First-principles data

Crystal & Space group & Theory & Perceptual lightness L* & a* & CIE 1976 b* coordinate & C* value in CIELAB color space \\
\hline
Sr2PdAu7 & P-4m2 & DFT-r2SCAN & 76 & -2 & 8 & 9 \\
MgCu$_5$Ga$_2$ & P4/mmm & DFT-r2SCAN & 70 & 3 & -13 & 13 \\